Formula & System & Functional & Remark & d(As_attacked–As_leaving) [Å] & As–F distance (attacked atom to the molecule's F) [Å] & F(molecule)–H(transferred) distance [Å] & Distance between the leaving As and the transferred H [Å] \\
\hline
amorphous-phase As2Se3 & reaction As-As + HF → As-F + H-As of one molecule with one As-As bond, at one 2.55 Å bond picked for a low transition state, with the attacked As bonded to 2 Se and 1 As, and the leaving As to 2 Se and 1 As at angles of 101° and 103° to the bond, with the molecule beside it, before it reacts & r2SCAN+rVV10 & a learned potential made the glass & 2.56 & 3.41 & 0.96 & 3.82 \\